First-principles data

compound; symmetry; system; theory; theoretical band gap E_g [eV]; observed
PtTe2; -; sheet, two layers, turned 180°, Te over Te; HSE06@PBE; 0.62; -
cubic ordered Mg0.25Cd0.75S; P-43m; -; DFT-PBE; 1.57; -
PtSe2; -; two-dimensional structure, bilayer, one layer rotated by 180°, Se over deeper-lying Se; HSEsol; 0.93; -
orthorhombic ordered In0.5Ga0.5As0.5P0.5; Pmm2; -; GW (G₀W₀@PBE); 0.92; -
monoclinic GePdPtSi; Pm; -; DFT-PBEsol; 0.00; -
orthorhombic ordered Si0.5Ge0.5; Pmma; (4,4) superlattice; DFT-HSE06; 0.95; Si0.5Ge0.5 (alloy, amorphous): optical gap 1.45 eV (film, hydrogenated a-Si,Ge:H, about 50 at.% Ge, glow discharge, Tauc plot)
tetragonal perovskite O3PbTi; -; -; revTPSS; 1.97; -
tetragonal ordered Cd0.5Mg0.5O; P-4m2; -; DFT-PBEsol; 1.00; -
Y2Te2Se; -; sheet, two layers, parallel, Te over Y; DFT-HSE06; 1.25; -
trigonal ordered AlAs0.5P0.5; P3m1; (2,2) superlattice; DFT-r2SCAN; 1.99; -
cubic ordered Si0.5Ge0.5O2; F-43m; -; DFT-PBEsol; 4.27; -
MoS2; -; two-dimensional structure, bilayer, parallel stacking, S above a hollow site; rev-vdW-DF2; 1.17; -
orthorhombic ordered Al0.5Ga0.5As0.5P0.5; Pmm2; (2,2) superlattice; GW (G₀W₀@PBE); 2.07; -
rhombohedral BiO3Ru; R3c; -; PBE+U; 0.00; -
trigonal ordered Mo0.5W0.5S1.5Se0.5; P3m1; (2,2) superlattice; GLLB-SC; 1.02; -
SrPdPt; P-4m2; 2 + 2 superlattice; DFT-r2SCAN; 0.00; -